monoclinic Cs2N2Tb6Te7 (space group C2/m) by r2SCAN+rVV10 → mean net atomic charge of Cs from Bader analysis 0.78 e, mean net atomic charge of Tb from Bader analysis 1.81 e, mean net atomic charge of N from Bader analysis -1.76 e, mean net atomic charge of Te from Bader analysis -1.27 e
monoclinic PdPt5Sc4 (space group C2/m) by DFT-r2SCAN → mean net atomic charge of Sc from Bader analysis 1.69 e, mean net atomic charge of Pd from Bader analysis -0.40 e, mean net atomic charge of Pt from Bader analysis -1.27 e
MnScIrO6 (space group P-31c) by r2SCAN+U → mean net atomic charge of Mn from Bader analysis 2.00 e, mean net atomic charge of Sc from Bader analysis 2.08 e, mean net atomic charge of Ir from Bader analysis 2.05 e, mean net atomic charge of O from Bader analysis -1.02 e
monoclinic Cs2F2O5U2 (space group C2/m) by r2SCAN+U → mean net atomic charge of Cs from Bader analysis 0.90 e, mean net atomic charge of U from Bader analysis 2.85 e, mean net atomic charge of O from Bader analysis -1.20 e, mean net atomic charge of F from Bader analysis -0.76 e
Pd7SnSi2 (space group I4/mmm) by DFT-r2SCAN → mean net atomic charge of Pd from Bader analysis -0.38 e, mean net atomic charge of Sn from Bader analysis 0.79 e, mean net atomic charge of Si from Bader analysis 0.95 e
monoclinic C2H5N4O3PZn (space group C2/c) by r2SCAN+rVV10 → mean net atomic charge of Zn from Bader analysis 1.40 e, mean net atomic charge of C from Bader analysis 1.82 e, mean net atomic charge of P from Bader analysis 3.67 e, mean net atomic charge of O from Bader analysis -1.52 e, mean net atomic charge of N from Bader analysis -1.38 e, mean net atomic charge of H from Bader analysis 0.27 e
tetragonal Ag2Bi4LaY (space group P4mm) by r2SCAN+rVV10 → mean net atomic charge of La from Bader analysis 1.45 e, mean net atomic charge of Y from Bader analysis 1.66 e, mean net atomic charge of Ag from Bader analysis -0.26 e, mean net atomic charge of Bi from Bader analysis -0.65 e
trigonal Cs3F9K2Sc (space group P-3m1) by DFT-r2SCAN → mean net atomic charge of Cs from Bader analysis 0.93 e, mean net atomic charge of K from Bader analysis 0.88 e, mean net atomic charge of Sc from Bader analysis 2.23 e, mean net atomic charge of F from Bader analysis -0.75 e
orthorhombic Cs3I5Na2 (space group Immm) by r2SCAN+rVV10 → mean net atomic charge of Cs from Bader analysis 0.81 e, mean net atomic charge of Na from Bader analysis 0.86 e, mean net atomic charge of I from Bader analysis -0.83 e
orthorhombic CaF4H2 (space group Fddd) by DFT-r2SCAN → mean net atomic charge of Ca from Bader analysis 1.72 e, mean net atomic charge of H from Bader analysis 0.74 e, mean net atomic charge of F from Bader analysis -0.80 e
cubic InOPr3 (space group Pm-3m) by DFT-r2SCAN → mean net atomic charge of Pr from Bader analysis 1.11 e, mean net atomic charge of In from Bader analysis -1.82 e, mean net atomic charge of O from Bader analysis -1.52 e
hexagonal As4IO6Tl (space group P6/mmm) by r2SCAN+rVV10 → mean net atomic charge of Tl from Bader analysis 0.86 e, mean net atomic charge of As from Bader analysis 1.73 e, mean net atomic charge of O from Bader analysis -1.20 e, mean net atomic charge of I from Bader analysis -0.60 e
orthorhombic AuCuS (space group Cmcm) by DFT-r2SCAN → mean net atomic charge of Cu from Bader analysis 0.49 e, mean net atomic charge of Au from Bader analysis 0.05 e, mean net atomic charge of S from Bader analysis -0.54 e
orthorhombic Er3GaS6 (space group Cmc21) by DFT-r2SCAN → mean net atomic charge of Er from Bader analysis 1.99 e, mean net atomic charge of Ga from Bader analysis 1.31 e, mean net atomic charge of S from Bader analysis -1.22 e
MgAg4Ga4 (space group C2/m) by DFT-r2SCAN → mean net atomic charge of Mg from Bader analysis 1.58 e, mean net atomic charge of Ag from Bader analysis -0.39 e, mean net atomic charge of Ga from Bader analysis 0.00 e
monoclinic Ga3Ni2Sc2 (space group C2/m) by DFT-r2SCAN → mean net atomic charge of Sc from Bader analysis 1.53 e, mean net atomic charge of Ni from Bader analysis -1.03 e, mean net atomic charge of Ga from Bader analysis -0.34 e
rhombohedral O3W (space group R-3c) by DFT-r2SCAN → mean net atomic charge of W from Bader analysis 3.25 e, mean net atomic charge of O from Bader analysis -1.08 e
triclinic C19H14F3OP (space group P-1) by r2SCAN+rVV10 → mean net atomic charge of C from Bader analysis -0.04 e, mean net atomic charge of H from Bader analysis 0.07 e, mean net atomic charge of P from Bader analysis 3.20 e, mean net atomic charge of O from Bader analysis -1.50 e, mean net atomic charge of F from Bader analysis -0.68 e
Na3FeSiO4(CO3) (space group P21/m) by r2SCAN+U → mean net atomic charge of Na from Bader analysis 0.89 e, mean net atomic charge of Fe from Bader analysis 1.96 e, mean net atomic charge of Si from Bader analysis 3.31 e, mean net atomic charge of C from Bader analysis 2.34 e, mean net atomic charge of O from Bader analysis -1.47 e
tetragonal Al9MgNi2 (space group I41/amd) by DFT-r2SCAN → mean net atomic charge of Mg from Bader analysis 1.51 e, mean net atomic charge of Ni from Bader analysis -3.13 e, mean net atomic charge of Al from Bader analysis 0.53 e
orthorhombic PdTa2Ti5 (space group Fmm2) by DFT-r2SCAN → mean net atomic charge of Ti from Bader analysis 0.86 e, mean net atomic charge of Ta from Bader analysis -1.20 e, mean net atomic charge of Pd from Bader analysis -1.89 e
hexagonal CaIn3Sc5 (space group P63/mcm) by DFT-r2SCAN → mean net atomic charge of Ca from Bader analysis 1.20 e, mean net atomic charge of Sc from Bader analysis 1.24 e, mean net atomic charge of In from Bader analysis -2.46 e
monoclinic La6P2SSe3 (space group C2/m) by r2SCAN+rVV10 → mean net atomic charge of La from Bader analysis 1.61 e, mean net atomic charge of P from Bader analysis -1.88 e, mean net atomic charge of Se from Bader analysis -1.44 e, mean net atomic charge of S from Bader analysis -1.56 e
triclinic C14H20CuN4O12Zn (space group P-1) by r2SCAN+rVV10 → mean net atomic charge of N from Bader analysis -1.12 e, mean net atomic charge of H from Bader analysis 0.32 e, mean net atomic charge of Cu from Bader analysis 1.11 e, mean net atomic charge of Zn from Bader analysis 1.41 e, mean net atomic charge of C from Bader analysis 0.72 e, mean net atomic charge of O from Bader analysis -1.22 e
rhombohedral O16Sr2Zr7 (space group R-3) by DFT-r2SCAN → mean net atomic charge of Sr from Bader analysis 1.62 e, mean net atomic charge of Zr from Bader analysis 2.68 e, mean net atomic charge of O from Bader analysis -1.37 e
tetragonal AuMg4Zn (space group I422) by DFT-r2SCAN → mean net atomic charge of Mg from Bader analysis 1.24 e, mean net atomic charge of Au from Bader analysis -3.02 e, mean net atomic charge of Zn from Bader analysis -1.95 e
triclinic CoO3Zn (space group P-1) by r2SCAN+U → mean net atomic charge of Zn from Bader analysis 1.40 e, mean net atomic charge of Co from Bader analysis 1.68 e, mean net atomic charge of O from Bader analysis -1.03 e
cubic Ir7Mg4P6 (space group Im-3m) by DFT-r2SCAN → mean net atomic charge of Mg from Bader analysis 1.68 e, mean net atomic charge of Ir from Bader analysis -0.65 e, mean net atomic charge of P from Bader analysis -0.37 e
monoclinic FO6PaSe2 (space group C2/c) by DFT-r2SCAN → mean net atomic charge of Pa from Bader analysis 3.17 e, mean net atomic charge of Se from Bader analysis 2.19 e, mean net atomic charge of O from Bader analysis -1.14 e, mean net atomic charge of F from Bader analysis -0.70 e
orthorhombic O8Ta3 (space group Pmma) by DFT-r2SCAN → mean net atomic charge of Ta from Bader analysis 3.08 e, mean net atomic charge of O from Bader analysis -1.16 e
orthorhombic BaCuSScTe2 (space group Cmcm) by r2SCAN+rVV10 → mean net atomic charge of Ba from Bader analysis 1.40 e, mean net atomic charge of Cu from Bader analysis 0.32 e, mean net atomic charge of Sc from Bader analysis 1.75 e, mean net atomic charge of Te from Bader analysis -1.11 e, mean net atomic charge of S from Bader analysis -1.25 e
tetragonal GaMn2Ti (space group P4/mmm) by DFT-r2SCAN → mean net atomic charge of Mn from Bader analysis -0.26 e, mean net atomic charge of Ti from Bader analysis 1.11 e, mean net atomic charge of Ga from Bader analysis -0.58 e